{"compound": "SrPdGe3", "space_group": "Fmm2", "method": "PBEsol", "atomic volume [A^3/atom]": 20}